1. ScAu, film, in (110) orientation,, ~14 Å thick, outermost Sc replaced by Mn: r2SCAN workfunction 4.07 eV
2. (010) monoclinic Nb3WMo2 surface [Cm], film thickness 8.0 Å: optB88-vdW workfunction 3.87 eV
3. (110) tetragonal BaY4In5 surface [P4/mmm], film thickness 8.0 Å: SOGGA workfunction 3.48 eV
4. (10-10) hexagonal FePt2 surface [P6_3/mmc], film thickness 14.9 Å: HSEsol workfunction 4.64 eV
5. Sc4C2F3, P replacing C in a sheet, 1-in-8 replacement: r2SCAN (remark: doubtful) workfunction 3.57 eV
6. (001) tetragonal yttrium dicarbide surface [I4/mmm], film thickness 9.2 Å: MS0 workfunction 4.08 eV
7. (100) orthorhombic BaNiGe surface [Pnma], film thickness 8.8 Å: LDA workfunction 3.13 eV
8. Sc4AgIn2Ga [R-3m], (10-10) surface, 4.2 Å film: r2SCAN workfunction 3.64 eV
9. Zr2V3Ir [P63/mmc], (10-10) surface, 8.9 Å film: r2SCAN+SOC workfunction 3.59 eV
10. Pt5Au [P4/mmm], (110) surface, 3.9 Å film: r2SCAN+SOC workfunction 5.73 eV
11. Hf2ZnC, film, in (10-10) orientation,, roughly 8 angstroms thick, using the ordered phase's crystallographic axes: PBEsol workfunction 3.85 eV
12. (0001) rhombohedral TaNi3 surface [R-3m], film thickness 19.2 Å: rVV10 workfunction 5.19 eV
13. (110) tetragonal Y2PdAg surface [P4/mmm], film thickness 19.8 Å: PBEsol workfunction 3.28 eV
14. (001) tetragonal HfTi4N4 surface [I4/m], film thickness 4.2 Å: r2SCAN+SOC workfunction 2.67 eV
15. (100) tetragonal LaIrPtSi2 surface [P4/nmm], film thickness 4.2 Å: vdW-DF-cx workfunction 3.80 eV
16. (001) orthorhombic Sc3Se2S surface [Immm], film thickness 22.8 Å: HSE06 workfunction 3.01 eV
17. Ga2TeS, Cd substituting for Ga (next to 1 Ga, 1 S and 2 Te) in a sheet, 1 in 16: LDA workfunction 5.62 eV
18. (001) orthorhombic Mg3Pd3Ga2 surface [Cmcm], film thickness 19.6 Å: r2SCAN workfunction 4.36 eV
19. (110) monoclinic Pt4Ni5 surface [C2/m], film thickness 6.7 Å: r2SCAN workfunction 4.88 eV
20. (110) cubic Ba2LaRhO6 surface [Fm-3m], film thickness 9.0 Å: r2SCAN+D3(BJ) workfunction 4.09 eV
21. Au2Ag3Zn6, (001) film, about 10 Å thick (on the ordered crystal's own axes): LDA workfunction 4.86 eV
22. (001) orthorhombic HfPdAu2 surface [Pmmn], film thickness 15.0 Å: HISS workfunction 4.54 eV
23. (100) tetragonal LaGaAl3 surface [I4mm], film thickness 6.4 Å: PBEsol workfunction 4.00 eV
24. AgAl3 [P4/nmm], (110) surface, 4.1 Å film: HSE06 workfunction 4.46 eV
25. (010) monoclinic SrPt2SnAs surface [P2_1/m], film thickness 8.9 Å: r2SCAN workfunction 4.02 eV
26. (001) tetragonal ScW surface [P4/nmm], film thickness 22.5 Å: r2SCAN+SOC workfunction 2.99 eV
27. Ti3AsSe3 [P63/m], (0001) surface, 8.8 Å film: TM workfunction 4.46 eV
28. (101) tetragonal Mn3Ni2 surface [P4/mmm], film thickness 10.8 Å: HSEsol workfunction 3.56 eV
29. (11-20) rhombohedral Co4NiCu2 surface [R3m], film thickness 4.9 Å: r2SCAN+rVV10 workfunction 4.53 eV
30. VGe2 [I4/mmm], (100) surface, 8.1 Å film: r2SCAN (remark: doubtful) workfunction 4.58 eV
31. (001) orthorhombic PtPd8Sn2 surface [Immm], film thickness 17.8 Å: r2SCAN+SOC workfunction 4.80 eV
32. Pd3AuBi6Sb2 [R-3], (0001) surface, 11.9 Å film: r2SCAN workfunction 4.24 eV